Q: What does transition-state theory on PBEsol give for a single Co adatom at a B step (with a triangular microfacet) of Pd(111) (remark: the same calculation in r2SCAN+rVV10 missed its lab check on barriers; the adatom is metastable, as it's lower once it enters or rearranges the surface)?
A: The rate per path of hopping on the terrace (25 °C) is 4.9e+09 s⁻¹, the rate per path of hopping on the terrace (100 °C) is 1.8e+10 s⁻¹ and the rate per path of hopping on the terrace (250 °C) is 7.8e+10 s⁻¹.

Task: estimate the transition-state theory on PBEsol with r²SCAN+rVV10's prefactor result for a lone Au adatom on stepped Os(0001) at the B step (triangular microfacet) (remark: the same calculation in r2SCAN+rVV10 missed its lab check on barriers; only a scale, as the barrier is under 3 kT).
Answer: rate per path of hopping on the terrace (400 °C) 8.3e+10 s⁻¹